formula, space group, case, theory, remark, result
hexagonal NbB2, -, -, r2SCAN, -, plasma frequency along the a axis 8.5 eV; Drude plasma energy ħω_p in the c direction 8.9 eV
orthorhombic Sm3NS3, Pnma, -, r2SCAN, -, max. polar LO freq. 598 cm-1
chalcopyrite MgSnP2, -, holes, r2SCAN + spin-orbit coupling, -, Seebeck coefficient at 600 K and a carrier concentration of 1e+18 cm⁻³ 661 uV/K; Seebeck coefficient at 600 K and a carrier concentration of 1e+19 cm⁻³ 464 uV/K; Seebeck coefficient at 600 K and a carrier concentration of 1e+20 cm⁻³ 276 uV/K; Seebeck coefficient at 600 K and a carrier concentration of 1e+21 cm⁻³ 119 uV/K
CaAgP, Pnma, at 300 K, r2SCAN, -, intragrain lattice thermal conductivity along a for a grain size of 100 nm 1.4 W/(m K); lattice thermal conductivity along the b axis within a single 100 nm grain 1.5 W/(m K); c-axis κ_ph within one 100 nm crystallite 1.1 W/(m K)
orthorhombic Er3CrS6, Pnnm, at 300 K, r2SCAN, -, median free path of the heat carriers 23 nm; κ-weighted median phonon speed 2.3 km s⁻¹; median τ of heat-carrying phonons 10 ps
SnTe2S6, C2/m, -, HSE06 + spin-orbit coupling, -, ratio of electrical conductivity to relaxation time along the highest-conductivity axis at 600 K without doping 0.00034 ×10¹⁸ per Ω m s; ratio of electrical conductivity to relaxation time along the highest-conductivity axis at 900 K without doping 0.023 ×10¹⁸ per Ω m s; second-largest eigenvalue of the σ/τ tensor at zero doping and 600 K 0.00028 ×10¹⁸ per Ω m s; second-largest eigenvalue of the σ/τ tensor at zero doping and 900 K 0.016 ×10¹⁸ per Ω m s; smallest eigenvalue of the σ/τ tensor at zero doping and 600 K 4.4e-05 ×10¹⁸ per Ω m s; smallest eigenvalue of the σ/τ tensor at zero doping and 900 K 0.0029 ×10¹⁸ per Ω m s
monoclinic Sr2SnSbP, P21/m, electrons, r2SCAN + spin-orbit coupling, "The undoped crystal's own electrons and holes change the coefficient by 10 μV/K or more up to 10¹⁸ per cm³ at 900 K, and the second set's often at heavier doping and lower temperature too. Those values hang on the gap, and on giving electrons and holes the same relaxation time. r2SCAN usually makes a gap too narrow. HSE06 gives these bands a gap of 0.83 eV", Seebeck coefficient at 300 K and a carrier concentration of 1e+18 cm⁻³ -337 uV/K; Seebeck coefficient at 300 K and a carrier concentration of 1e+19 cm⁻³ -155 uV/K; Seebeck coefficient at 300 K and a carrier concentration of 1e+20 cm⁻³ -46 uV/K; Seebeck coefficient at 300 K and a carrier concentration of 1e+21 cm⁻³ -46 uV/K
monoclinic ordered Mg0.5Cd0.5S, Cm, -, r2SCAN, -, specific heat capacity at constant volume c_V (T = 298 K) 0.448 J g⁻¹ K⁻¹